Computed values

| compound | symmetry | system | method | remark | result |
|---|---|---|---|---|---|
| ordered Si0.5Ge0.5 | P4_322 | +2.4% uniaxial strain along [001], other dimensions held | HSEsol | - | calculated lowest direct band-gap energy E_dir 0.949 eV |
| BaPtBiO6 | P312 | -1% uniaxial strain along [11-20] | MACE-MPA-0 (machine-learned potential) | without LO-TO splitting | ω_max(Γ) 567 cm-1 |
| TiNb2CN2 | P3m1 | - | r2SCAN+rVV10 | - | net magnetic moment μ 0.1 μB/atom |
| Al3PAs2 | Imm2 | - | GGA-PBEsol | doubtful | me* 0.31 m0 |
| SrLu2S4 | Fd-3m | - | r2SCAN+D4 | - | calculated lowest direct band-gap energy E_dir 3.064 eV |
| CaY3Pt4Cd2 | C2 | - | HSE06 | - | density of electronic states g(E) within roughly 0.4 eV on either side of the Fermi level 0.441 states/eV per atom; energy relative to the composition-weighted average of Ca2Pt2Cd and Y2Pt2Cd in their Immm forms 0.879 meV per atom |
| Cs2NaGaBr6 | Fm-3m | on the lattice of Cs2NaInBr6 | HSE06 | - | calculated bandgap 2.7 eV |
| Hf2TaSe3Te3 | P3m1 | -3% biaxial strain in the (0001) plane | LDA | - | density of electronic states g(E) within roughly 0.2 eV on either side of the Fermi level 0.452 states/eV per atom |
| BiOF | P3m1 | - | HSE06+D3 | without LO-TO splitting | ω_max(Γ) 365 cm-1 |
| NbPt2Ni | C2/m | - | vdW-DF-cx | - | density of electronic states g(E) within roughly 0.4 eV on either side of the Fermi level 1.174 states/eV per atom; maximum local spin moment 0.000 μ_B |
| Rb2RuClBr5 | I4mm | - | GGA-PBEsol | - | c13 11.06 GPa; c33 19.78 GPa; c44 8.71 GPa; maximum local spin moment 1.293 μ_B; ν (Hill average) 0.295; isotropic aggregate VP 2.289 km s⁻¹ |
| Y2PdCdAl4 | Amm2 | - | LAK | - | calculated bandgap 0.0 eV |
| Cs2CaI4 | I4/mmm | - | DD-r2SCANH | - | calculated bandgap 6.3 eV |
| ordered Hf0.5Ti2.5WZn2 | I4/mmm | - | PET-OMat-S (machine-learned potential) | - | minimum optical phonon frequency ω_min at the Γ point (imaginary modes negative) 74.59 cm-1 |
| wurtz-stannite AgCd2GaSe4 | Pmn2_1 | - | GGA-PBEsol | - | minimum optical phonon frequency ω_min at the Γ point (imaginary modes negative) 30.11 cm-1 |
| ordered Cs0.5K0.5NaTe | P4mm | - | r2SCAN+D3(BJ) | - | calculated bandgap 2.5 eV |
| Sc2RuIn | P4/mmm | - | mBEEF | - | calculated bandgap 0.0 eV |
| K2PbGeBr6 | R3 | at 1.5 GPa | r²SCAN | without LO-TO splitting | ω_max(Γ) 165 cm-1 |
| Nb3W5 | Cmmm | - | GGA-PBEsol | - | average volume per atom 16 Å³/atom |
| Cd4Zn3S6Se | R3m | +0.5% biaxial strain in the (0001) plane | r²SCAN | - | calculated lowest direct band-gap energy E_dir 1.217 eV |
| ZrInAl2 | P4/mmm | - | GGA-PBEsol | - | density of electronic states g(E) within roughly 0.2 eV on either side of the Fermi level 0.509 states/eV per atom; Voigt–Reuss–Hill shear modulus 47.53 GPa; Hill Young's modulus EH 123.0 GPa; c11 143.0 GPa; c12 96.17 GPa; c13 61.59 GPa |
| W4NbMo3 | Cm | - | HSE06 | - | density of electronic states g(E) within roughly 0.4 eV on either side of the Fermi level 0.354 states/eV per atom; energy relative to the composition-weighted average of WMo and WNb in their P21/m forms -50.70 meV per atom |
| Fe3GaAl2 | P4/mmm | - | HSE06 | doubtful: it relaxed to a cell whose proportions differ from the given one's by over 8% | average volume per atom 14 Å³/atom |
| Cs5H3F2 | C2/m | -2.4% biaxial strain in the (001) plane | r²SCAN | - | E(ε) − E(0) 3.214 meV per atom; average of the two in-plane principal stresses (tension taken as positive) -0.741 GPa |